DFT results

Within r²SCAN, the Co interstitial defect in hydrogenated amorphous silicon nitride with excess Si (SiN:H, 13 at.% H) (charge 0, mean over cells' lowest sites) (remark: the glass is a bond-switching model) is found to have a net magnetic moment (spin) of 2 μB.